{"compound": "La2Ni2In", "space_group": "No. 127", "system": "neutral missing indium atom, periodic cell with 30 atoms", "method": "PBEsol", "average outward movement of the atoms coordinating the defect site [Å]": 0.065, "maximum change in position of a host atom [Å]": 0.314}